First-principles data

N segregated to the Σ17 (530)[001] symmetrical tilt grain boundary in body-centered cubic Mo (areal solute density 1.15 atoms/nm²) was studied in r2SCAN (remark: this method missed its lab check), where its segregation energy from its most stable site in bulk Mo (negative if bound) (most stable site) equals -1.95 eV.